Computed values

r2SCAN on r2SCAN+rVV10 geometries run on hydroxylated bixbyite Y2O3(111) surface with 3.1 bridging OH groups per nm², Mo atom (in ClMoO2; bonded to 2 O and Cl, and to 2 O of the surface) of reacted MoO2Cl2 (split into ClMoO2 (on O and Y) and Cl (on Y)), coverage 0.52 per nm² (remark: other products may be lower; less sure, as electrons probably drifted into a level that the hole pulls down) finished: q_Bader(Mo) with the core hole (hole charge included) = 2.28 e, Bader electrons gained by the adsorbate upon core-hole creation (overestimates the charge transfer) = 0.64
DD-r2SCAN run on monoclinic ZrO2 [P21/c], Mg on Zr's site, net spin 0 μB at charge 0 and 1 μB at charge -1 (remark: one charge is never the lowest (negative U); from an extrapolated curve; such values missed their lab check) finished: ΔE_rel at q = 0, initial geometry q = -1 = 2.91 eV
PW6B95-D3(BJ)//ωB97X-D3(BJ) run on reactant complex (RC) of the protolysis HfHF3(g) + H2(g) → HfH2F2(g) + HF(g), singlet (remark: not checked against measurements) finished: enthalpy relative to the separated reactants at 298 K = -2.0 kJ/mol
HSE06 run on wurtzite ZnO [P63mc], Ag_Zn center, charge -1 finished: Ag self-force constant along the softest principal axis = 4.2 eV/Å², on-site IFC of Ag (intermediate axis) = 4.2 eV/Å², largest eigenvalue of the on-site force-constant matrix of Ag = 4.5 eV/Å²
HSE06 ΔSCF on r2SCAN geometries run on zinc-blende SiGe [F-43m], Pd on Si's site, an ordered alloy, charge +2, atom: Si with 4 Ge at 2.39 to 2.42 Å, 3.9 Å from the defect (remark: such values missed their lab check; one k-point can split like atoms by about 0.3 eV; the frozen core may make Si's shifts 10 to 20% too large) finished: Si 2p BE shift vs. pristine crystal = 0.44 eV
r2SCAN+rVV10 run on ZrO2 (polar orthorhombic Pca2₁) doped with Be on 3.12% of the cation sublattice and charge-balanced by vacancies on 1.56% of O sites, clamped to the polar phase's (111) plane at -2% biaxial strain, in its own lowest orientation, one quasi-random Zr31BeO63 cell (remark: not checked against measurements) finished: theoretical energy gap (counting any defect levels) = 3.95 eV
PBEsol on HSE06 geometries run on alpha-quartz GeO2, (N_O + N_O) complex, charge +1, spin 1/2, about C1 symmetry, nucleus: Ge with 3 O at 1.72 to 1.74 Å and 1 N at 1.95 Å, 1.95 Å from the atom with the most spin finished: ⁷³Ge quadrupolar coupling constant = -44.3 MHz, Voronoi atomic spin population ρ = 0.003 electrons
r2SCAN+rVV10//rev-vdW-DF2 run on AlI3* on Al/Sc-terminated Al3Sc(111) precovered with 7.7 Br*/nm², 1.16 nm² cell (remark: the same calculation in rev-vdW-DF2 missed its lab check on clean surfaces; it binds differently on the clean surface) finished: adsorption energy penalty vs. the clean surface (positive = weaker binding) = 1.79 eV
HSE06 on r2SCAN geometries run on amorphous In2O3, O atom (bonded to 4 In; to 3 In without the defect; 3.06 Å from the defect) at interstitial H (charge -1; as a hydroxyl; nearest metals In at 2.6 Å, In at 2.7 Å, In at 2.7 Å, In at 2.9 Å and In at 2.9 Å) (remark: such values missed their lab check; a learned potential made the glass; metals trap two of the electrons, and in HSE06 such forms are almost never as stable as charge +1; includes a lasting rearrangement of the glass) finished: C_Q(¹⁷O) = 1.45 MHz
r2SCAN molecular dynamics run on Si(100)-2×1 fully covered by Cl-Si-Si-Cl dimers, one impact of a neutral 25 eV He atom, incident along the normal, aimed at a point 0.1 Å from the highest Si atom, on a line that passes 0.75 Å from Cl 1.9 Å above the top and 0.10 Å from Si at the top, slab at 0 K, depths below the host's highest atom, negative above it (remark: one trajectory, not a mean) finished: projectile depth at 13.4 fs = -1.70 Å, projectile depth at 15.9 fs = -1.38 Å, projectile depth at 26.3 fs = 0.02 Å, projectile depth at 29.4 fs = 0.13 Å, projectile depth at 38.7 fs = -0.05 Å, projectile depth at 49.1 fs = -0.96 Å
rev-vdW-DF2 run on reaction Ru(acac)3(g) → Ru(s) + 9/2 C2H4(g) + 6 CO(g) + 3/2 H2(g), acac: acetylacetonate (remark: this method missed its lab check, putting depositions too far uphill) finished: ΔE_elec of reaction = 10.04 eV, Δ_rG at 200 °C, p_i = 1 bar for every gas = 0.77 eV, Δ_rG at 300 °C, p_i = 1 bar for every gas = -0.92 eV, Δ_rG at 400 °C, p_i = 1 bar for every gas = -2.61 eV
DD-PBE0 on HSE06 geometries run on α-quartz SiO2 [P3221], Hf on Si's site next to Hf on Si's site, charge -1, spin 1/2, about C1 symmetry, nucleus: Hf with 4 O at 1.93 to 1.96 Å, part of the defect, 3.04 Å from the atom with the most spin (remark: hardly checked against measurements for such a metal; the orbital term is left out, and may be large; the isotropic part lacks core polarization) finished: ¹⁷⁷Hf Fermi contact hyperfine interaction = 173 MHz, dipolar ¹⁷⁷Hf hyperfine coupling constant T (A∥ = a_iso + 2T) = 16.0 MHz
PBE0-D3(BJ)//ωB97X-D3(BJ) run on gaseous Cr(CO)4(CNMe), name: tetracarbonyl(methyl isocyanide)chromium (remark: not checked against measurements) finished: EA (adiabatic) = 1.68 eV, anion vertical electron detachment energy (VEDE) = 2.21 eV
HSE06 on r2SCAN geometries run on amorphous In-Ga-Zn oxide (In:Ga:Zn = 2:1:2), O atom (bonded to 3 In and 1 Zn at 1.96 to 2.19 Å), defect-free, quenched sample 6 (remark: such values missed their lab check; a learned potential made the glass) finished: C_Q(¹⁷O) = 2.00 MHz
LAK on r2SCAN geometries run on amorphous Ga-Zn-O with Ga:Zn = 5:1, Ga atom (bonded to 4 O; 3.97 Å from the defect) at two interstitial H from a split H2 (charge 0; as one H on metal and a hydroxyl; the metals nearest to either H are Ga at 1.6 Å, Ga at 2.4 Å, Ga at 2.5 Å, Zn at 2.8 Å and Ga at 3.0 Å) (remark: such values missed their lab check; a learned potential made the glass) finished: ⁷¹Ga quadrupolar coupling constant C_Q = 29.9 MHz
PBEsol run on AlN:Zn,Si (16.7 and 16.7 cat%, respectively), layered hexagonal structure with the layers fixed flat, clamped to the wurtzite phase's (0001) plane at -3% biaxial strain, one quasi-random Al32Zn8Si8N48 cell (remark: not checked against measurements) finished: a lattice parameter = 3.012 Å, lattice constant c = 5.097 Å
r2SCAN-D4/SMD//B3LYP-D4 run on aqueous oxidation of the Si-P bond of SiH2(OH)-PH2 (a cluster model of phosphorus-doped silicon) by H2O2 with F⁻, 3 further explicit waters, etchant at 1 mol/L, its parts already together, multistep oxidation (remark: this method missed its lab check) finished: ΔG‡ at 25 °C (maximum rise in G from the reactants or any prior minimum) = 47.9 kJ/mol, log₁₀(k_TST/s⁻¹) per bond (25 °C, [preassociated etchant] = 1 M) = 4.4
PBE0-D3(BJ) on r2SCAN+rVV10 geometries run on amorphous Si28B24N54C8H10 cell representing SiBCN with 8 at.% H, reaction B-C + HBr → B-Br + H-C of one molecule with one B-C bond, at one 1.65 Å bond picked as typical, with the attacked B bonded to 2 N and 1 C, and the leaving C to 3 B and 1 Si at angles of 103°, 113° and 117° to the bond (remark: the same calculation in r2SCAN+rVV10 missed its lab check on reaction energies; the glass is a bond-switching model; this glass's gap and easiest reactions may be those of defects; the molecule splits at another bond first) finished: ΔE_rxn (vs. free molecule + empty glass, negative = favourable) = -0.94 eV
G0W0@ωB97X-D3(BJ)//ωB97X-D3(BJ) run on gaseous FCN, name: cyanogen fluoride (remark: not checked against measurements) finished: E_B of occupied level 4 (numbered from the HOMO, degenerate levels grouped) = 23.2 eV, E_B of occupied level 5 (numbered from the HOMO, degenerate levels grouped) = 29.6 eV
r2SCAN+rVV10 run on amorphous hydrogenated silicon carbide (a-SiC:H) containing 42 at.% hydrogen (Si40C44H60 model), reaction Si-Si + H2S → Si-SH + H-Si of one molecule with one Si-Si bond, at one 2.39 Å bond picked for a low product, with the attacked Si bonded to 2 C and 2 Si, and the leaving Si to 1 H, 2 C and 1 Si at angles of 98°, 116° and 116° to the bond, in the product (remark: the glass is a bond-switching model) finished: distance of the leaving Si from the Si under attack = 3.61 Å, interatomic distance from the attacked Si center to the S of the reacting molecule = 2.17 Å, S(molecule)–H(transferred) distance = 2.56 Å, Si···H distance (leaving atom to transferred atom) = 1.47 Å
r2SCAN run on HfSiO4 [I41/amd], W_Hf center finished: QTAIM charge of the W atom with the defect in the +2 charge state = 3.22 e, QTAIM charge of the W atom with the defect in the +1 charge state = 2.92 e, QTAIM charge of the W atom with the defect in the 0 charge state = 2.54 e, QTAIM charge of the W atom with the defect in the -1 charge state = 2.08 e
r2SCAN ΔSCF on r2SCAN+rVV10 geometries run on clean (001)-oriented monoclinic HfO2 surface, surface Hf atom (bonded to 5 O, and to Cl of the adsorbate; 0.9 Å below the adsorbate-free surface's top heavy atom; Hf-O 1.97 to 2.45 Å, Hf-adsorbate Cl 2.76 Å; one of 2 alike) beside reacted Si2Cl6 (split into Cl4Si2 (on O) and 2 × Cl (on Hf)), coverage 0.95 per nm² (remark: its lab check passed, but had no case like this; the surface is metastable, as it has a lower form; its calibration, in a metal, may not carry over; other products may be lower; less sure for a transition metal in a compound) finished: Hf 4f7/2 BE (vs. E_vac of the adsorbate-free surface, one-point calibration to experiment) = 21.81 eV
rev-vdW-DF2 run on hydroxylated α-Al2O3(0001) (15.3 bridging OH/nm²), band of the Hf-O stretch of OH bonded to Hf (mixed with the motion of the slab's own bonds; 3 modes per cell) at the reacting site before the step O-H* + O-Hf(OH)3* → (O)2Hf(OH)2* + H2O (earlier: HfCl4 binds at O-H and loses Cl as HCl, then H2O replaces the grafted group's Cl with OH, releasing HCl (three times)), 1.4 nm² cell (remark: not checked against measurements; less sure, as it couples to atoms that were held) finished: infrared band strength per cell for out-of-plane polarisation = 46 km/mol
DD-PBE0 on HSE06 geometries run on wurtzite GaN [P63mc], Pt_i center, charge +1, spin 1/2, about C1 symmetry, nucleus: Ga with 4 N at 1.89 to 2.10 Å and 1 Pt at 2.45 Å, 2.45 Å from the atom with the most spin (remark: the isotropic part lacks core polarization) finished: ⁶⁹Ga isotropic hyperfine coupling = -89.7 MHz, Ga-69 dipolar hyperfine constant A_dip (A∥ = A_iso + 2A_dip) = 2.99 MHz